1. CsDyCdSe3 (Cmcm, no. 63): r2SCAN+rVV10 distance to the next valence band 0.01 eV
2. Tl2CeU2Se6 (C2/m, no. 12): r2SCAN+rVV10 electrons per atom (filled shells, U 6d) 2.2, electrons per atom (filled shells, U 5f) 3.0, band centre from the Fermi level (filled shells, U 5f) -0.76 eV, electrons per atom (filled shells, Se 4p) 4.5, band centre from the Fermi level (filled shells, Se 4p) -3.03 eV
3. BaCaGe (P4/nmm): r2SCAN electrons per atom (filled shells, Ba 5p) 6.0, band centre from the valence band top (filled shells, Ba 5p) -13.99 eV, electrons per atom (filled shells, Ge 4s) 1.7, band centre from the valence band top (filled shells, Ge 4s) -7.13 eV, electrons per atom (filled shells, Ge 4p) 4.4, band centre from the valence band top (filled shells, Ge 4p) -0.87 eV
4. BaAg3As2 (C2/m, no. 12): r2SCAN nearest neighbours (As–As) 2.61 Å, nearest neighbours (Ag–As) 2.66 Å, nearest neighbours (Ba–As) 3.36 Å
5. ScGaAl (P-6m2, no. 187): r2SCAN colour CIELAB (L*) 76, colour CIELAB (a*) 6, colour CIELAB (b*) -2, colour CIELAB (C*) 7
6. Cs2MnF5 (P4/mmm, no. 123): r2SCAN+U shifted to the HSE06 gap onset of direct absorption at 1 per μm 6.39 eV, theoretical onset above band gap 2.22 eV, onset of direct absorption at 10 per μm 6.87 eV, direct absorption at 589 nm 0.00 per μm, efficiency of an ideal solar cell 0.5 μm thick by direct absorption 0.0 %
7. Sc3Au2Ga4 (C2/m, no. 12): r2SCAN elastic constant (C46) -4.2 GPa
8. K2PuO4 (I4/mmm): HSE06 theoretical least direct gap 2.77 eV
9. Rb2PuTa3O12 (R-3m): HSE06 theoretical least direct gap 2.54 eV
10. IrGa2Al (Cmcm, no. 63): r2SCAN shear modulus 28.7 GPa, Young's modulus 80.2 GPa, Poisson ratio 0.40, density 9.35 g/cm³, hydrostatic bulk modulus 120 GPa, universal anisotropy index 12
11. Na2ZnS2 (Ibam, no. 72): r2SCAN + SOC valence spin splitting 0.00 meV, valence spin splitting coefficient α 0.00 eV Å, conduction spin splitting 0.00 meV, conduction spin splitting coefficient α 0.00 eV Å
12. La2YGa2 (C2/m): r2SCAN mean Bader basin volume (La) 28.2 Å³, mean Bader basin volume (Y) 20.0 Å³, mean Bader basin volume (Ga) 33.2 Å³